In dangling bond (backed by two As and one O) with added F near the interface of HfO2 on In-terminated InAs(001), 0.2 Å from interface 1 into the InAs, whose upper (001) face is cation-terminated and abuts HfO$_2$
functional: DFT-HSE06
remark: one site in one model; shallow levels aren't counted; a lower structure may be missing; the passivant also bonds to other atoms
thermodynamically stable charge state for all Fermi levels in the InAs gap: 0.00 e